Calculated properties

[DFT-PBEsol] (311) AuGe₂ surface (Fm-3m, No. 225), d_slab = 9.3 Å: mean distance to the nearest neighbour = 2.584 Å, distance between the film's outermost nuclei = 7.940 Å, shortest distance between two atoms = 2.492 Å
[DFT-PBEsol] magnesium germanium nitride (MgGeN₂) (P3m1, No. 156), (11-20) surface, d_slab = 6.4 Å: mean distance to the nearest neighbour = 1.859 Å, distance between the film's outermost nuclei = 5.262 Å, shortest distance between two atoms = 1.748 Å
[DFT-PBEsol] nickel monoaluminide (NiAl), (110)-cut slab, ≈12 Å thick, Al → Pt substitution at the outermost Al sites: mean distance to the nearest neighbour = 2.432 Å, height between the outermost atoms = 10.28 Å, distance from a replaced site to the nearest atom of the rest of the film = 2.482 Å
[DFT-PBE] (100) HfCoNiSi₂ surface (I-4m2, No. 119), d_slab = 3.7 Å: mean distance to the nearest neighbour = 2.258 Å, distance between the film's outermost nuclei = 3.043 Å, shortest distance between two atoms = 2.208 Å
[DFT-PBE] magnesium fluoride (MgF₂), (100)-cut slab, ≈9 Å thick, F → Cl substitution at the outermost F sites: mean distance to the nearest neighbour = 2.064 Å, height between the outermost atoms = 10.06 Å, distance from a replaced site to the nearest atom of the rest of the film = 2.332 Å
[DFT-PBE] (110) B2 CoFe surface (Pm-3m, No. 221), d_slab = 4.0 Å: mean distance to the nearest neighbour = 2.367 Å, distance between the film's outermost nuclei = 2.003 Å, shortest distance between two atoms = 2.367 Å
[DFT-PBEsol] (110) zincblende gallium antimonide surface, d_slab = 4.3 Å: mean distance to the nearest neighbour = 2.605 Å, distance between the film's outermost nuclei = 2.748 Å, shortest distance between two atoms = 2.605 Å
[PBE+D3(BJ)] YMoSe₃ (P3m1, No. 156), isolated sheet, N = 2 layers: mean distance to the nearest neighbour = 2.548 Å, height between the outermost atoms = 16.17 Å, mean spacing of the layers = 9.529 Å
[DFT-PBE] (110) rocksalt lead telluride surface (Fm-3m, No. 225), d_slab = 11.6 Å: mean distance to the nearest neighbour = 3.170 Å, distance between the film's outermost nuclei = 9.268 Å, shortest distance between two atoms = 3.111 Å
[DFT-PBEsol] LaCoSi, (100)-cut slab, about 8 Å thick, orientation given in the ordered crystal's axes, with tin in place of the outermost silicon: mean distance to the nearest neighbour = 2.484 Å, height between the outermost atoms = 6.811 Å, distance from a replaced site to the nearest atom of the rest of the film = 2.522 Å
[DFT-PBE] (100) tetragonal tungsten disilicide surface, d_slab = 8.1 Å: mean distance to the nearest neighbour = 2.564 Å, distance between the film's outermost nuclei = 6.394 Å, shortest distance between two atoms = 2.525 Å
[DFT-PBEsol] (110) LiAgCl₂ surface (P4/mmm, No. 123), d_slab = 13.3 Å: mean distance to the nearest neighbour = 2.598 Å, distance between the film's outermost nuclei = 11.05 Å, shortest distance between two atoms = 2.455 Å
[DFT-PBE] (100) MnP-type palladium monosilicide surface, d_slab = 11.2 Å: mean distance to the nearest neighbour = 2.433 Å, distance between the film's outermost nuclei = 10.19 Å, shortest distance between two atoms = 2.385 Å
[DFT-PBEsol] β-ZrSi (Cmcm), (110) surface, 10.5 Å film: mean distance to the nearest neighbour = 2.556 Å, distance between the film's outermost nuclei = 8.972 Å, shortest distance between two atoms = 2.423 Å
[DFT-PBEsol] zinc tin nitride (ZnSnN₂) (P-6m2, No. 187), (11-20) surface, d_slab = 5.4 Å: mean distance to the nearest neighbour = 2.050 Å, distance between the film's outermost nuclei = 3.719 Å, shortest distance between two atoms = 2.002 Å
[r2SCAN+D3(BJ)] MoPI (P6₃mc, No. 186), isolated sheet, 1 ML: mean distance to the nearest neighbour = 2.556 Å, height between the outermost atoms = 3.408 Å, lattice constant a = 3.450 Å
[DFT-PBE] (11-20) CaBe₂CS surface (P3m1, No. 156), d_slab = 6.9 Å: mean distance to the nearest neighbour = 1.916 Å, distance between the film's outermost nuclei = 5.731 Å, shortest distance between two atoms = 1.666 Å
[DFT-PBE] (001) MnP-type nickel monosilicide surface (Pnma, No. 62), d_slab = 11.2 Å: mean distance to the nearest neighbour = 2.283 Å, distance between the film's outermost nuclei = 9.784 Å, shortest distance between two atoms = 2.254 Å
[DFT-PBE] (100) ordered ReSi₀.₅Ge₀.₅ surface (P2₁, No. 4), d_slab = 4.9 Å: mean distance to the nearest neighbour = 2.470 Å, distance between the film's outermost nuclei = 3.682 Å, shortest distance between two atoms = 2.388 Å
[PBE+D3(BJ)] molybdenum sulfide selenide (MoSeS) (C2/m, No. 12), isolated sheet, N = 2 layers: mean distance to the nearest neighbour = 2.441 Å, height between the outermost atoms = 9.739 Å, mean spacing of the layers = 6.290 Å
[DFT-PBE] (001) Ni₃Al₄ surface (C2/m, No. 12), d_slab = 13.7 Å: mean distance to the nearest neighbour = 2.405 Å, distance between the film's outermost nuclei = 12.10 Å, shortest distance between two atoms = 2.355 Å
[DFT-PBEsol] (100) LiLaSb₂ surface (P4/nmm, No. 129), d_slab = 8.7 Å: mean distance to the nearest neighbour = 2.840 Å, distance between the film's outermost nuclei = 6.503 Å, shortest distance between two atoms = 2.554 Å
[DFT-PBEsol] (10-10) wurtzite zinc selenide surface, d_slab = 3.4 Å: mean distance to the nearest neighbour = 2.367 Å, distance between the film's outermost nuclei = 1.686 Å, shortest distance between two atoms = 2.367 Å
[PBE+D3(BJ)] Pd₅AlI₂ (I4/mmm, No. 139), isolated sheet, 1 ML: mean distance to the nearest neighbour = 2.698 Å, height between the outermost atoms = 7.316 Å, lattice constant a = 4.016 Å